We ran r²SCAN+rVV10 on amorphous Zn₀.₄₅Ge₀.₃W₀.₂Ga₀.₀₅O₁.₇₂ (remark: a learned potential made the glass) and found that its density is 5.350 g/cm³, its Young's modulus is 61.4 GPa, its mean coordination of the cations is 4.48, its mean bond length is 1.882 Å and its formation energy is -1.85 eV/atom.
We ran r²SCAN with HSE06's shift on amorphous Se₀.₆₂As₀.₂Ag₀.₁₈ (remark: a learned potential made the glass) and found that its refractive index at 1550 nm is 3.637.
We ran r²SCAN on amorphous Se₀.₆₁Sb₀.₃P₀.₀₉ (remark: a learned potential made the glass) and found that its static dielectric constant is 24.5.
We ran r²SCAN+rVV10 on amorphous Se₀.₆₈Ga₀.₂₇Ge₀.₀₅ (remark: a learned potential made the glass) and found that its density is 4.560 g/cm³, its Young's modulus is 25.3 GPa, its mean coordination is 2.90, its mean bond length is 2.419 Å and its formation energy is -0.402 eV/atom.
We ran r²SCAN+rVV10 on amorphous Si74B26 oxide (remark: a learned potential made the glass) and found that its density is 2.170 g/cm³, its Young's modulus is 54.6 GPa, its mean coordination of the cations is 3.74, its mean bond length is 1.569 Å and its formation energy is -2.85 eV/atom.
We ran r²SCAN on amorphous Fe₀.₃₈Co₀.₂₇B₀.₂₄Sc₀.₁₁ (remark: a learned potential made the glass) and found that its density is 6.693 g/cm³, its mean coordination is 11.9, its mean bond length is 2.492 Å and its formation energy is -0.0742 eV/atom.
We ran r²SCAN on amorphous aluminum silicon magnesium zirconium oxynitride (Al₀.₃₆Si₀.₃₁Mg₀.₁₇Zr₀.₁₆O₀.₆₆N₀.₆₆) (remark: a learned potential made the glass) and found that its static dielectric constant is 11.6.
When amorphous Ti₀.₄₉Ge₀.₃₄Al₀.₁₇O₁.₉₂ is calculated with r²SCAN with HSE06's shift (remark: a learned potential made the glass), the calculated Tauc gap is 4.35 eV and the refractive index at 633 nm is 2.018.
We ran HSE on amorphous S₀.₆₇Si₀.₂Ge₀.₁₃ (remark: a learned potential made the glass) and found that its calculated gap without tail states is 3.36 eV.
We ran r²SCAN with HSE06's shift on amorphous As42Te58 (remark: a learned potential made the glass) and found that its refractive index at 1550 nm is 4.559.
We ran r²SCAN+rVV10 on amorphous Ta₀.₃₁Ti₀.₃₁Bi₀.₁₇Te₀.₂₁O₂.₀₇ (remark: a learned potential made the glass) and found that its density is 6.426 g/cm³, its Young's modulus is 77.1 GPa, its mean coordination of the cations is 5.30, its mean bond length is 2.030 Å and its formation energy is -2.48 eV/atom.
When amorphous Ge₀.₅Te₀.₃₆S₀.₁₄ is calculated with r²SCAN with HSE06's shift (remark: a learned potential made the glass; this method failed a lab check: Tauc gap, between like materials), the calculated Tauc gap is 0.425 eV.
We ran r²SCAN with HSE06's shift on amorphous Ge₀.₃₈Te₀.₃₄Sb₀.₁₆Se₀.₁₂ (remark: a learned potential made the glass; this method failed a lab check: Tauc gap, between like materials) and found that its calculated Tauc gap is 0.403 eV.
When amorphous Si₀.₇Ca₀.₂₂Al₀.₀₈O₁.₇₄ is calculated with r²SCAN with HSE06's shift (remark: a learned potential made the glass), the calculated Tauc gap is 6.72 eV and the refractive index at 633 nm is 1.551.
When amorphous Ge16Ga15S69 is calculated with a learned potential, the density is 2.689 g/cm³, the number density is 36.63 atoms/nm³ and the mean coordination is 2.69.
When amorphous Se₀.₄₄Ge₀.₂₅Si₀.₂Ga₀.₁₁ is calculated with r²SCAN with HSE06's shift (remark: a learned potential made the glass; this method failed a lab check: Tauc gap, between like materials), the calculated Tauc gap is 1.24 eV.
When amorphous Co₀.₈₂C₀.₀₇B₀.₀₆P₀.₀₅ is calculated with r²SCAN (remark: a learned potential made the glass), the density is 8.348 g/cm³, the mean coordination is 11.9, the mean bond length is 2.432 Å and the formation energy is 0.115 eV/atom.
We ran r²SCAN with HSE06's shift on amorphous Al63B31Si6 oxide (remark: a learned potential made the glass) and found that its calculated Tauc gap is 6.28 eV and its refractive index at 633 nm is 1.592.
We ran r²SCAN on amorphous silicon-carbon-nitrogen-hydrogen (20 at.% Si, 28 at.% C, 15 at.% N and 37 at.% H, 2.577 g/cc) (remark: a learned potential made the glass) and found that its static dielectric constant is 6.97.
When amorphous Se₀.₆₂Sb₀.₃₂Ge₀.₀₆ is calculated with r²SCAN with HSE06's shift (remark: a learned potential made the glass; this method failed a lab check: Tauc gap, between like materials), the calculated Tauc gap is 1.57 eV.
When amorphous magnesium silicon oxynitride (Mg₀.₆₄Si₀.₃₆O₀.₈₂₈N₀.₃₅₅) is calculated with r²SCAN (remark: a learned potential made the glass), the formation energy is -2.298 eV/atom.
When amorphous B₀.₄₃Si₀.₃₂Zn₀.₂₅O₁.₅₄ is calculated with r²SCAN (remark: a learned potential made the glass), the static dielectric constant is 5.61.
We ran r²SCAN with HSE06's shift on amorphous Si₀.₅K₀.₂₉B₀.₁₄P₀.₀₇O₁.₅₃ (remark: a learned potential made the glass) and found that its calculated Tauc gap is 6.57 eV and its refractive index at 633 nm is 1.481.
When amorphous Te₀.₄₉As₀.₂₁Ge₀.₁₅Se₀.₁₅ is calculated with r²SCAN+rVV10 (remark: a learned potential made the glass), the density is 5.141 g/cm³, the Young's modulus is 19.9 GPa, the mean coordination is 2.56, the mean bond length is 2.595 Å and the formation energy is 0.0355 eV/atom.
We ran r²SCAN with HSE06's shift on amorphous Ta₀.₉₄Pb₀.₀₆O₂.₄₁ (remark: a learned potential made the glass) and found that its calculated Tauc gap is 4.59 eV and its refractive index at 633 nm is 2.100.
When amorphous Al91Hf9 oxide is calculated with r²SCAN (remark: a learned potential made the glass), the static dielectric constant is 9.67.
We ran r²SCAN with HSE06's shift on amorphous Ta₀.₅La₀.₄₅Hf₀.₀₅O₂.₀₂ (remark: a learned potential made the glass) and found that its calculated Tauc gap is 5.03 eV and its refractive index at 633 nm is 2.071.
When amorphous Ta₀.₃₉La₀.₃Nb₀.₁₆Zr₀.₁₅O₂.₁₂ is calculated with r²SCAN (remark: a learned potential made the glass), the static dielectric constant is 23.2.
When amorphous Te₀.₄₄S₀.₃₂Ge₀.₂₄ is calculated with r²SCAN+rVV10 (remark: a learned potential made the glass), the density is 4.391 g/cm³, the Young's modulus is 19.2 GPa, the mean coordination is 2.54, the mean bond length is 2.473 Å and the formation energy is -0.0959 eV/atom.
When amorphous Si₀.₆B₀.₄O₁.₈ is calculated with r²SCAN (remark: a learned potential made the glass), the static dielectric constant is 3.63.
We ran r²SCAN+rVV10 on amorphous Ge32S50Te18 (remark: a learned potential made the glass) and found that its density is 3.529 g/cm³, its Young's modulus is 18.6 GPa, its mean coordination is 2.64, its mean bond length is 2.337 Å and its formation energy is -0.202 eV/atom.
We ran r²SCAN on amorphous Se₀.₇₅S₀.₂As₀.₀₅ (remark: a learned potential made the glass) and found that its static dielectric constant is 7.87.